First-principles data

Crystal, Space group, Case, Theory, Remark, ¹³C hyperfine tensor eigenvalue with the smallest absolute value [MHz], Intermediate-magnitude principal value of the ¹³C hyperfine tensor [MHz], A(¹³C) principal value (largest in magnitude) [MHz], Core-polarization contribution to the ¹³C isotropic hyperfine coupling constant [MHz]
C, Fd-3m, "Al on C's site next to interstitial C, charge -2, spin 1/2, about Cs symmetry, nucleus: C with 4 C at 1.39 to 1.55 Å, 1.39 Å from the atom with the most spin", HSE06 hybrid DFT, -, -21.4, -21.8, -26.6, 2.96
4H-silicon carbide, No. 186, "vanadium substitutional on silicon next to the hydrogen interstitial, 4H polytype, charge -1, spin 1/2, on the hexagonal site of Si, about Cs symmetry, nucleus: C with 3 Si at 1.85 to 1.88 Å and 1 V at 1.97 Å, 1.97 Å from the atom with the most spin", HSE06 hybrid DFT, a mean over unlike nuclei or directions, -16.7, -17.8, -19.6, 4.60
c-boron nitride, -, "carbon substitutional on nitrogen next to a sulfur substitutional on nitrogen (C_N–S_N), charge +1, spin 1/2, about Cs symmetry, nucleus: C with 4 B at 1.57 to 1.70 Å, part of the defect and with the most spin", HSE06 hybrid DFT, -, -25.1, -25.2, 102, -47.4